cubic Fe1 Mn1 Ni1 Sn1 in F$\bar{4}$3m by r2SCAN → magnetic moment at the Mn site 3.55 μ_B
KLiPuCl5 in C2/c by r2SCAN+rVV10 → magnetic moment at the Pu site 4.71 μ_B
trigonal Ba1 Cu2 Eu1 Sb2 in P$\bar{3}$m1 by r2SCAN+rVV10 → magnetic moment at the Eu site 6.85 μ_B
CsBaMn2I8 in P-3 by r2SCAN+U+rVV10 → magnetic moment at the Mn site 4.42 μ_B
monoclinic Ca2 O6 Ti1 V1 in P2$_{1}$/c by r2SCAN+U → magnetic moment at the Ti site 0.03 μ_B, magnetic moment at the V site 0.78 μ_B
cubic C1 Ga2 Sc6 in Fm$\bar{3}$m by r2SCAN → magnetic moment at the Sc site 0.09 μ_B, magnetic moment at the C site -0.05 μ_B
La3Mg2Rh3 in P63/mcm by r2SCAN → magnetic moment at the La site 0.04 μ_B
monoclinic Ag4 Cl7 Cu1 in Cm by r2SCAN+rVV10 → magnetic moment at the Cu site 0.55 μ_B
tetragonal Fe1 Sc2 Y1 in P4/mmm by r2SCAN → magnetic moment at the Y site -0.10 μ_B, magnetic moment at the Sc site -0.36 μ_B, magnetic moment at the Fe site 2.26 μ_B
Ra2CeNbO6 in C2/m by r2SCAN+U → magnetic moment at the Ce site 0.93 μ_B
triclinic Ca5 Fe1 O18 Si6 in P$\bar{1}$ by r2SCAN+U → magnetic moment at the Fe site 3.51 μ_B
tetragonal Co1 H5 Zr2 in P4/ncc by r2SCAN → magnetic moment at the Co site 1.06 μ_B
orthorhombic Co2 Ta1 Zr1 in Amm2 by r2SCAN → magnetic moment at the Zr site -0.06 μ_B, magnetic moment at the Ta site 0.10 μ_B
Pu2I2Cl3 in C2/m by r2SCAN+rVV10 → magnetic moment at the Pu site 5.14 μ_B, magnetic moment at the I site -0.04 μ_B
trigonal Cl6 Cr1 Na3 in P$\bar{3}$1c by r2SCAN+U → magnetic moment at the Cr site 2.76 μ_B
monoclinic F6 K1 Np1 Rb2 in P2$_{1}$/c by r2SCAN+U → magnetic moment at the Np site 3.44 μ_B
CsMnUS4 in P21/m by r2SCAN+rVV10 → magnetic moment at the Mn site 3.56 μ_B, magnetic moment at the U site 1.87 μ_B
orthorhombic Co2 Ir1 in Cmcm by r2SCAN → magnetic moment at the Ir site 0.78 μ_B
La2GdMg3Rh2Pt in Amm2 by r2SCAN → magnetic moment at the Gd site 7.12 μ_B, magnetic moment at the Rh site -0.04 μ_B
orthorhombic Cr3 Mn4 V1 in Pmmm by r2SCAN → magnetic moment at the V site -2.06 μ_B
orthorhombic Ir1 Rh1 V1 Zn1 in Pmm2 by r2SCAN → magnetic moment at the V site 0.88 μ_B
monoclinic Mn5 O8 V1 in C2/m by r2SCAN+U → magnetic moment at the V site 0.09 μ_B
Ba4SbP2 in I-42d by r2SCAN+rVV10 → magnetic moment at the Sb site 0.14 μ_B, magnetic moment at the P site 0.12 μ_B
tetragonal Fe2 Ni9 Pd1 in P4/mmm by r2SCAN → magnetic moment at the Fe site 3.15 μ_B, magnetic moment at the Pd site 0.20 μ_B